Calculated properties

Compound  Symmetry  Case  Method  Remark  Solute–vacancy binding energy (positive = attractive) [eV]
TiN  Fm-3m  Sn migration by the vacancy mechanism, on N's site, paired with a vacancy of N  DFT-r2SCAN  not checked against measurements  0.33
Ti₂AlN  P6₃/mmc  vacancy-assisted vanadium migration, on Al's site, paired with a vacancy of Al  PBEsol on r2SCAN geometries  not checked against measurements  -0.01
Ni₂Al₃  P3̄m1  vacancy-assisted Cr migration, on Al's site, paired with a vacancy of Al  PBEsol on r2SCAN geometries  not checked against measurements  0.07
CoSi₂  Fm3̄m  vacancy-assisted Sb migration, on Si's site, paired with a vacancy of Si  PBEsol on r2SCAN geometries  not checked against measurements  0.35
ZrC  Fm3̄m  vacancy-assisted In migration, on C's site, paired with a vacancy of C  PBEsol on r2SCAN geometries  not checked against measurements  0.11
Ti₃SiC₂  P6₃/mmc  vacancy-assisted Re migration, on Si's site, paired with a vacancy of Si  DFT-r2SCAN  not checked against measurements  -0.01
PtAl₂  Fm3̄m  vacancy-assisted Zr migration, on Al's site, paired with a vacancy of Al  DFT-r2SCAN  not checked against measurements  0.23
NbN  P6̄m2  vacancy-assisted Mn migration, on Nb's site, paired with a vacancy of Nb  RPBE on r2SCAN geometries  not checked against measurements  0.16